Computed values

Crystal  Space group  Method  Result
C13H22O2  No. 4  r2SCAN+rVV10  mean Bader charge (C) 0.08 e; mean Bader charge (H) 0.06 e; mean Bader charge (O) -1.21 e
LaPt  No. 63  r2SCAN  mean Bader charge (La) 1.51 e; mean Bader charge (Pt) -1.51 e
YPt2Ge  No. 62  r2SCAN  mean Bader charge (Y) 1.84 e; mean Bader charge (Pt) -1.04 e; mean Bader charge (Ge) 0.24 e
Y3Pt2Ge3  Cmcm  r2SCAN  mean Bader charge (Y) 1.73 e; mean Bader charge (Pt) -1.57 e; mean Bader charge (Ge) -0.68 e
Rh2ZnGa  No. 51  r2SCAN  mean Bader charge (Rh) -0.58 e; mean Bader charge (Zn) 0.48 e; mean Bader charge (Ga) 0.68 e
Ti2S  No. 62  r2SCAN  mean Bader charge (Ti) 0.88 e; mean Bader charge (S) -1.75 e
ScTaRu  No. 139  r2SCAN  mean Bader charge (Sc) 1.13 e; mean Bader charge (Ta) 0.65 e; mean Bader charge (Ru) -1.78 e
Zr3Pd4As4  Pm  r2SCAN  mean Bader charge (Zr) 1.68 e; mean Bader charge (Pd) -0.46 e; mean Bader charge (As) -0.80 e